Crystal; Symmetry; Case; Functional; Remark; Surface energy per unit area [J m⁻²]
Mg2Cu3Si; P63/mmc; (10-10) surface, 12.9 Å film; AM05; doubtful: it includes the strain energy of another functional's geometry; 1.62
HfZrN; Pmn2_1; (100) surface, 4.9 Å film; PET-OMat-S (machine-learned potential); -; 2.09
Rb2SnF6; P-3m1; (10-10) surface, 21.4 Å film; PBE; -; 0.16
wurtzite CdS; -; (11-20) surface, 4.1 Å film; PBEsol; -; 0.35